free-standing (001) slab of monoclinic (P21/c) ZrO2 with 6 cation layers, (2×1) surface supercell, unpassivated, 1 Ba_Zr + 1 V_O per 54 Å², dopants in the top cation layer by one-shot HSE06 on r2SCAN+rVV10 orbitals and geometries (remark: the same calculation in r2SCAN+rVV10 missed its lab check; the doped film is only metastable with the dopants in the middle) => E_seg for Ba from the film centre, negative if favourable -2.901 eV per Ba